1. HfP2V3 (I4mm, #107), +1.5% isotropic strain within the (110) plane: HISS atomic volume 14.0 A^3/atom
2. HgSSe3Zn3 (P3m1, #156): DFT (PBEsol) single-crystal elastic constant C33 122.7 GPa, single-crystal elastic constant C44 20.03 GPa, Poisson's ratio (Voigt–Reuss–Hill average) 0.331, polycrystalline longitudinal elastic wave velocity vl 3.952 km s⁻¹, S-wave velocity of the polycrystalline material 1.986 km s⁻¹, ΘD (elastic) 233.1 K
3. AlGeSb (R-3m): r2SCAN meta-GGA atomic volume 27.7 A^3/atom
4. Cd4SeTe3 (Amm2, #38): BEEF-vdW E_f -0.44 eV/atom